GGA-PBEsol run on Fe3CoNi3 [Imm2], (100) surface, 4.9 Å film finished: work function = 4.4 eV
rev-vdW-DF2 run on PtTe [R-3m], sheet, 1 layer finished: work function = 4.8 eV
GGA-PBE run on molybdenum (Mo), (111)-oriented surface, 6.4 Å thick film finished: work function = 3.9 eV; vs measured: work function = 4.3 eV (single crystal, (111) face, thermionic emission)
GGA-PBE run on BiClNb [P3m1], two-dimensional crystal, 1L (remark: doubtful) finished: work function = 3.7 eV
PW91 run on Ga8PtZn, (010) slab, thickness t ≈ 12 Å (ordered-cell indices), Ge substitution at the outermost Ga sites finished: work function = 4.7 eV
GGA-PBEsol run on Sc3CoC4 [Immm], (010) surface, 8.6 Å film finished: work function = 4.1 eV
GGA-PBEsol run on (100) ordered NiGe0.5Si0.5 surface [P21], 13.7 Å thick film finished: work function = 4.7 eV
GGA-PBEsol run on (110) ordered Ta0.5Nb0.5P surface [Pmm2], 5.9 Å thick film finished: work function = 4.0 eV
r²SCAN run on (100) Cu5Ir surface [C2/m], 12.5 Å thick film finished: work function = 5.1 eV
GGA-PBE run on (010) MnP-type palladium monosilicide surface [Pnma], 6.9 Å thick film finished: work function = 4.6 eV
r²SCAN run on (11-20) Cu3Ni surface [R-3m], 5.0 Å thick film finished: work function = 4.3 eV
GGA-PBE run on (110) PbZn surface [Pm-3m], 10.4 Å thick film finished: work function = 3.9 eV